First-principles data

Compound  Symmetry  Case  Theory  Remark  Specific surface energy [J/m2]
orthorhombic ZnBa$_2$Se$_3$(110) slab  Pnma, No. 62  -  r2SCAN+rVV10  -  0.63
monoclinic GaBe$_2$GeSiN$_5$(10$\bar{3}$) slab  P2$_1$, No. 4  -  r²SCAN  -  2.04
orthorhombic Mo$_2$VSi$_6$(001) slab  C222, No. 21  -  r²SCAN  -  2.18
Cs3CaH5  Immm  (120) surface  r2SCAN+rVV10  -  0.30
hexagonal Ga$_2$ZnLu$_2$O$_7$(20$\bar{2}$1) slab  P6$_3$mc, No. 186  -  r²SCAN  may be polar  1.31
Fe3Ni  Cmmm  (021) surface  r²SCAN  -  2.57
rhombohedral Re$_4$Ta$_3$Ti(0001) slab  R$\bar{3}$m, No. 166  -  r²SCAN  -  3.69
tetragonal Ga$_2$MgSiN$_4$(112) slab  I$\bar{4}$2m, No. 121  -  r²SCAN  may be polar  2.77
monoclinic MgCaSrTeO$_6$(001) slab  Pc, No. 7  -  r²SCAN  -  1.40
orthorhombic NbCa$_2$O$_4$(111) slab  Pbca, No. 61  -  r²SCAN  -  0.99
rhombohedral GeSb$_2$Te$_4$(11$\bar{2}$0) slab  R3m, No. 160  -  r2SCAN+rVV10  -  0.50
Na4SnSe4  P-421c  (112) surface  r2SCAN+rVV10  -  0.41